{"compound": "Ag₂GeF₇", "space_group": "C2/c, monoclinic", "method": "r2SCAN meta-GGA", "Ag 4d electron count per atom (filled states)": 9.6, "barycentre of the filled part of the Ag 4d band referenced to the valence band edge E_v [eV]": -1.44, "Ge 4s electron count per atom (filled states)": 0.5, "barycentre of the filled part of the Ge 4s band referenced to the valence band edge E_v [eV]": -8.36, "Ge 4p electron count per atom (filled states)": 0.7, "barycentre of the filled part of the Ge 4p band referenced to the valence band edge E_v [eV]": -5.71}
{"compound": "K₃CuO₂", "space_group": "P4₁2₁2, tetragonal", "method": "r2SCAN meta-GGA", "K 3p electron count per atom (filled states)": 5.9, "barycentre of the filled part of the K 3p band referenced to the valence band edge E_v [eV]": -13.93, "Cu 3d electron count per atom (filled states)": 9.5, "barycentre of the filled part of the Cu 3d band referenced to the valence band edge E_v [eV]": -1.71, "O 2p electron count per atom (filled states)": 5.3, "barycentre of the filled part of the O 2p band referenced to the valence band edge E_v [eV]": -2.09}